Computed values

* orthorhombic Y$_4$PdAl$_3$ (space group Pmm2): PET-OMat-S (machine-learned potential) lowest Γ-point phonon frequency excluding acoustic modes (imaginary reported as negative) 47.71 cm^-1
* hexagonal RbBaAs (space group P-62m): DFT-PBEsol lowest Γ-point phonon frequency excluding acoustic modes (imaginary reported as negative) -33.62 cm^-1
* CrCo7 (space group P-6m2): MACE-MPA-0 (machine-learned potential) lowest Γ-point phonon frequency excluding acoustic modes (imaginary reported as negative) 122.1 cm^-1
* Mn2Ag3Al (space group P4mm): PET-OMat-S (machine-learned potential) lowest Γ-point phonon frequency excluding acoustic modes (imaginary reported as negative) 64.94 cm^-1
* tin disulfide (SnS$_2$), two-dimensional crystal: DFT (LDA) lowest Γ-point phonon frequency excluding acoustic modes (imaginary reported as negative) 199.9 cm^-1
* tetragonal hafnium germanate (HfGeO$_4$) (space group P-4m2): DFT-PBEsol lowest Γ-point phonon frequency excluding acoustic modes (imaginary reported as negative) -69.26 cm^-1
* L12 TiPd$_3$, (111) in-plane biaxial strain of -1.2%: DFT (r2SCAN) lowest Γ-point phonon frequency excluding acoustic modes (imaginary reported as negative) 137.3 cm^-1
* ZrGe2Si3N8 (space group Cc): DFT (r2SCAN) lowest Γ-point phonon frequency excluding acoustic modes (imaginary reported as negative) 113.2 cm^-1, mean electronic dielectric constant ε$_∞$ 4.748, long-wavelength index of refraction (isotropic average) 2.179
* C6H4N2Se (space group P21/c), at 3 GPa: rVV10 lowest Γ-point phonon frequency excluding acoustic modes (imaginary reported as negative) 39.68 cm^-1
* orthorhombic ordered Sn$_{0.2}$Ge$_{0.2}$Si$_{0.6}$ (space group Imm2): PET-OMat-S (machine-learned potential) lowest Γ-point phonon frequency excluding acoustic modes (imaginary reported as negative) 65.64 cm^-1
* triclinic C$_{28}$H$_{18}$P$_6$ (space group P-1): rVV10 (remark: doubtful: it relaxed to a cell whose proportions differ from the given one's by over 8%) lowest Γ-point phonon frequency excluding acoustic modes (imaginary reported as negative) 36.44 cm^-1
* monoclinic BeSnPSb (space group Cc): PET-OMAD-S (machine-learned potential) lowest Γ-point phonon frequency excluding acoustic modes (imaginary reported as negative) 63.46 cm^-1